DFT results

NaH [P63/mmc]
functional: DFT-r2SCAN
ρ: 1.43 g/cm^3
formation energy ΔEcp relative to the most competing phases: 45 meV per atom
cohesive energy (E_coh): 1.95 eV per atom
expt.: NaH (Fm-3m): cohesive energy 91.7 kcal/mol (atomization energy per formula unit); NaH (rock-salt, Fm-3m): density 1.363 g/cm³

AlSbO₄ [I4₁md, No. 109]
functional: DFT-r2SCAN
ρ: 5.76 g/cm^3
formation energy ΔEcp relative to the most competing phases: -110 meV per atom
cohesive energy (E_coh): 5.23 eV per atom

BiSn₅U₂ [Pmmm, No. 47]
functional: DFT-r2SCAN
ρ: 10.13 g/cm^3
formation energy ΔEcp relative to the most competing phases: 29 meV per atom
cohesive energy (E_coh): 3.91 eV per atom
DOS(EF): 0.57 per eV per atom

Tl3NbSe4 [I-43m]
functional: r2SCAN+rVV10
ρ: 6.99 g/cm^3
formation energy ΔEcp relative to the most competing phases: -44 meV per atom
cohesive energy (E_coh): 3.76 eV per atom

CaPtAl [Pnma]
functional: DFT-r2SCAN
ρ: 7.29 g/cm^3
cohesive energy (E_coh): 4.82 eV per atom
DOS(EF): 0.42 per eV per atom

Ti5AlGe2 [Cmcm]
functional: DFT-r2SCAN
ρ: 5.23 g/cm^3
formation energy ΔEcp relative to the most competing phases: 16 meV per atom
cohesive energy (E_coh): 4.95 eV per atom
DOS(EF): 0.60 per eV per atom

HfPbO₃ [Ima2, No. 46]
functional: DFT-r2SCAN
ρ: 10.24 g/cm^3
formation energy ΔEcp relative to the most competing phases: 19 meV per atom
cohesive energy (E_coh): 6.30 eV per atom

Tb₂AlC₂H [R-3m, No. 166]
functional: DFT-r2SCAN
ρ: 7.27 g/cm^3
DOS(EF): 0.032 per eV per atom

Ni₂TiSi₂ [I4/mmm, No. 139]
functional: DFT-r2SCAN
ρ: 5.78 g/cm^3
cohesive energy (E_coh): 5.31 eV per atom
DOS(EF): 0.71 per eV per atom

CuAl2-type NiTa₂
functional: DFT-r2SCAN
ρ: 15.06 g/cm^3
formation energy ΔEcp relative to the most competing phases: -58 meV per atom
cohesive energy (E_coh): 7.11 eV per atom
DOS(EF): 0.85 per eV per atom

TiZrAs [P4/nmm, No. 129]
functional: DFT-PBE
ρ: 6.66 g/cm^3
formation energy ΔEcp relative to the most competing phases: -73 meV per atom
cohesive energy (E_coh): 5.81 eV per atom
DOS(EF): 0.58 per eV per atom

ZnCu₂Pt₃ [P-3m1, No. 164]
functional: DFT-r2SCAN
ρ: 15.84 g/cm^3
formation energy ΔEcp relative to the most competing phases: 13 meV per atom
cohesive energy (E_coh): 4.71 eV per atom
DOS(EF): 0.29 per eV per atom

OsNbP [Pnma, No. 62]
functional: DFT-r2SCAN
ρ: 12.17 g/cm^3
formation energy ΔEcp relative to the most competing phases: 24 meV per atom
cohesive energy (E_coh): 6.66 eV per atom
DOS(EF): 0.26 per eV per atom

chalcopyrite MgSiAs₂
functional: DFT-r2SCAN
ρ: 3.59 g/cm^3
formation energy ΔEcp relative to the most competing phases: -21 meV per atom
cohesive energy (E_coh): 3.45 eV per atom

V₂Mg₂O₇ [C2/m, No. 12]
functional: r2SCAN+rVV10
ρ: 3.32 g/cm^3
formation energy ΔEcp relative to the most competing phases: 17 meV per atom
cohesive energy (E_coh): 5.84 eV per atom
expt.: V2Mg2O7 (triclinic, P-1): density 3.1 g/cm³

Th₂GeS [P4/nmm, No. 129]
functional: DFT-PBE
ρ: 9.13 g/cm^3
cohesive energy (E_coh): 6.14 eV per atom
DOS(EF): 0.65 per eV per atom

CdPt₂Ca₂ [Immm, No. 71]
functional: DFT-r2SCAN
ρ: 8.71 g/cm^3
formation energy ΔEcp relative to the most competing phases: -25 meV per atom
cohesive energy (E_coh): 4.21 eV per atom
DOS(EF): 0.40 per eV per atom

Cu₄Dy₃Ge₄ [Immm, No. 71]
functional: DFT-r2SCAN
ρ: 8.99 g/cm^3
formation energy ΔEcp relative to the most competing phases: -26 meV per atom
DOS(EF): 0.19 per eV per atom

ordered ZnTe₀.₇₅Se₀.₂₅ [P-43m, No. 215]
functional: r2SCAN+D4
ρ: 5.61 g/cm^3
formation energy ΔEcp relative to the most competing phases: 18 meV per atom

BeAlB3O7 [P-43m]
functional: DFT-r2SCAN
ρ: 3.10 g/cm^3
cohesive energy (E_coh): 6.66 eV per atom

PdSc₃ [Pnma, No. 62]
functional: DFT-r2SCAN
ρ: 4.60 g/cm^3
cohesive energy (E_coh): 4.51 eV per atom
DOS(EF): 1.182 per eV per atom

PtRhSb [Pnma, No. 62]
functional: DFT-r2SCAN
ρ: 13.46 g/cm^3
cohesive energy (E_coh): 4.83 eV per atom
DOS(EF): 0.211 per eV per atom

Ru₂GdP₂ [I4/mmm, No. 139]
functional: DFT-r2SCAN
ρ: 8.87 g/cm^3
cohesive energy (E_coh): 5.79 eV per atom
DOS(EF): 0.30 per eV per atom

CaThIr [Cmcm]
functional: r2SCAN+rVV10
ρ: 8.75 g/cm^3
formation energy ΔEcp relative to the most competing phases: 76 meV per atom
cohesive energy (E_coh): 6.01 eV per atom
DOS(EF): 0.75 per eV per atom

NiLuB₄ [Cmmm, No. 65]
functional: DFT-r2SCAN
ρ: 8.34 g/cm^3
formation energy ΔEcp relative to the most competing phases: 5 meV per atom
cohesive energy (E_coh): 6.22 eV per atom
DOS(EF): 0.32 per eV per atom

ScRb₃As₂ [Ibam, No. 72]
functional: r2SCAN+rVV10
ρ: 3.44 g/cm^3
formation energy ΔEcp relative to the most competing phases: -31 meV per atom
cohesive energy (E_coh): 2.99 eV per atom

AgBiW2O8 [I-4]
functional: DFT-r2SCAN
ρ: 8.34 g/cm^3
formation energy ΔEcp relative to the most competing phases: 11 meV per atom
cohesive energy (E_coh): 5.52 eV per atom

YLa [P-6m2, No. 187]
functional: DFT-PBE
ρ: 5.39 g/cm^3
formation energy ΔEcp relative to the most competing phases: 46 meV per atom
cohesive energy (E_coh): 4.17 eV per atom
DOS(EF): 1.97 per eV per atom

Pt₂Ge [Pnma, No. 62]
functional: DFT-r2SCAN
ρ: 16.38 g/cm^3
formation energy ΔEcp relative to the most competing phases: 76 meV per atom
cohesive energy (E_coh): 5.43 eV per atom
DOS(EF): 0.22 per eV per atom

CdSb₂O₄ [P2/m, No. 10]
functional: r2SCAN+D4
ρ: 6.19 g/cm^3
formation energy ΔEcp relative to the most competing phases: 16 meV per atom

BeCaO₂ [P3₁21, No. 152]
functional: DFT-r2SCAN
ρ: 3.21 g/cm^3
formation energy ΔEcp relative to the most competing phases: 33 meV per atom
cohesive energy (E_coh): 5.96 eV per atom

BaSrIr4 [F-43m]
functional: DFT-PBE
ρ: 13.75 g/cm^3
formation energy ΔEcp relative to the most competing phases: 3 meV per atom
cohesive energy (E_coh): 5.62 eV per atom
DOS(EF): 1.33 per eV per atom